Calculated properties

We ran harmonic transition-state theory on optB88-vdW//rev-vdW-DF2 on the reaction SiHCl3* → SiHCl2* + Cl* on Mo(110) (remark: the same calculation in rev-vdW-DF2 missed its lab check on barriers; the path may rise further; it probably has a faster way to split; only an estimate, as no saddle converged; further bonds break past the saddle) and found that its log10 of the forward rate constant in s⁻¹ at 200 °C is 11.0, its log10 of the forward rate constant in s⁻¹ at 300 °C is 11.2, its log10 of the forward rate constant in s⁻¹ at 400 °C is 11.4, its log₁₀(k_−1/s⁻¹), reverse step, per site with θ = 1 for each reacting adsorbate, T = 300 °C is -12.4 and its log10 of the reaction probability per incident gas molecule at 300 °C is -0.1.
When the reaction Al(hfac)* → Al* + hfac* on Ru(0001) (hfac: hexafluoroacetylacetonate) is calculated with harmonic transition-state theory on rev-vdW-DF2 (remark: this method missed its lab check on barriers), the log10 of the forward rate constant in s⁻¹ at 200 °C is -1.2, the log10 of the forward rate constant in s⁻¹ at 300 °C is 1.4, the log10 of the forward rate constant in s⁻¹ at 400 °C is 3.2 and the log₁₀(k_−1/s⁻¹), reverse step, per site with θ = 1 for each reacting adsorbate, T = 300 °C is 10.1.